Task: estimate the HSE06 ΔSCF on r²SCAN geometries result for an In atom (with a share of the trapped electrons; neighbours O at 2.11, 2.26, 2.26 and 2.30 Å; nearest metal Zn at 2.55 Å; 1.87 Å from the defect) at an O vacancy holding one H (charge -1; as H on metal; the missing O was bonded to 3 In and 1 Zn; nearest metals Zn at 1.6 Å, In at 1.9 Å, In at 2.4 Å, In at 2.4 Å and Ga at 3.5 Å) in InGaZnO4 (amorphous) (remark: not checked against measurements; a learned potential made the glass; metals trap two of the electrons, and in HSE06 such forms are almost never as stable as charge +1; without the cell's charged background, about 0.2 eV higher per unit of positive charge).
Answer: ΔEB(In 3d) with respect to the pristine-film In average -0.53 eV